Compound, System, Theory, Remark, PE vs. resting slab + distant projectile [eV]
"clean Si(100) (p(2×2), buckled dimers)", "one impact of a neutral 5 eV Cl atom, incident along the normal, aimed at a point 0.1 Å from the highest Si atom, on a line that passes 0.10 Å from Si at the top and 1.82 Å from Si 1.4 Å below the top, slab at 0 K, at the moment of the greatest force on the projectile", PBEsol on r²SCAN geometries, "not checked against measurements; one trajectory, not a mean", 0.03